{"compound": "V_Sn defect in a suspended 1T-SnS2 monolayer", "method": "r²SCAN+rVV10 + SOC", "remark": "such values missed their lab check", "E(−/2−) - E_VBM [eV]": 2.12, "E_CBM - E(−/2−) [eV]": -0.17, "CTL (-1/-2) w.r.t. vacuum [eV]": -4.99}
{"compound": "cubic BN", "space_group": "F-43m", "system": "interstitial tungsten", "method": "DD-RSH-CAM", "remark": "a lower state may be missing; not converged with the cell's size; spin-orbit coupling matters here, and is left out; less sure for a partly filled d or f shell; this method missed its lab check", "E(3+/2+) - E_VBM [eV]": 2.00, "E_CBM - E(3+/2+) [eV]": 4.54, "E(2+/+) - E_VBM [eV]": 2.29, "E_CBM - E(2+/+) [eV]": 4.25, "E(+/0) - E_VBM [eV]": 2.89, "donor ionization energy (+/0) [eV]": 3.66}